* Ac2Pd2Au (Cmmm): DFT-r2SCAN reflectivity at 450 nm 40 %, reflectivity at 550 nm 47 %, reflectivity at 633 nm 48 %, reflectivity at 650 nm 50 %
* CuMnZn2 (#123): DFT-r2SCAN reflectivity at 450 nm 55 %, reflectivity at 550 nm 57 %, reflectivity at 633 nm 65 %, reflectivity at 650 nm 67 %
* IrMgSiZn (#186): DFT-r2SCAN reflectivity at 450 nm 50 %, reflectivity at 550 nm 45 %, reflectivity at 633 nm 46 %, reflectivity at 650 nm 45 %
* AuSn4 (#88): DFT-r2SCAN reflectivity at 450 nm 76 %, reflectivity at 550 nm 77 %, reflectivity at 633 nm 78 %, reflectivity at 650 nm 78 %
* As2CuLa2O2Pt (#115): DFT-r2SCAN reflectivity at 450 nm 36 %, reflectivity at 550 nm 29 %, reflectivity at 633 nm 17 %, reflectivity at 650 nm 15 %
* Al4PtRu3 (#166): DFT-r2SCAN reflectivity at 450 nm 43 %, reflectivity at 550 nm 39 %, reflectivity at 633 nm 34 %, reflectivity at 650 nm 33 %
* InSr6Zn5 (#65): DFT-r2SCAN reflectivity at 450 nm 64 %, reflectivity at 550 nm 63 %, reflectivity at 633 nm 62 %, reflectivity at 650 nm 62 %
* TaPt9Cu2 (P4/mmm): DFT-r2SCAN reflectivity at 450 nm 63 %, reflectivity at 550 nm 68 %, reflectivity at 633 nm 67 %, reflectivity at 650 nm 67 %